First-principles data

HfScN2 (001) [P4/nmm]; r2SCAN; work function 1.75 eV
Th4Sm2LaN7 (01-18) [R-3m]; r2SCAN; surface energy 1.26 J/m2
CoBe3S4 [Pmn21], temperature: 300; Boltzmann equation in r2SCAN; mean width of the phonons, as a share of their frequency, at 300 K by the Boltzmann equation in r2SCAN 0.41 %; share of the lattice thermal conductivity that is tunnelling between modes at 300 K by the Boltzmann equation in r2SCAN 0.39 %
ZnTl2O2 [P3m1]; HSE06; calculated band gap 1.05 eV